According to r²SCAN+rVV10, a VTc (100)/Ni3P (110) junction has a work of separation of 4.81 J/m², a shortest distance across of 2.32 Å and a contact potential of -0.87 eV. According to r²SCAN+rVV10, a CuAlS2 (110)/Bi4Ge3O12 (110) junction has a work of separation of 0.95 J/m², a shortest distance across of 1.75 Å and an interface dipole of 1.31 eV. At the r²SCAN+rVV10 level, an Y2C (0001)/ZnF2 (100) junction (remark: this method failed a lab check: work of separation) shows a work of separation of 2.91 J/m². According to r²SCAN+rVV10, a hexagonal Si3N4 (10-10)/AlAs (110) junction has a work of separation of 1.76 J/m², a shortest distance across of 1.85 Å and an interface dipole of 1.75 eV.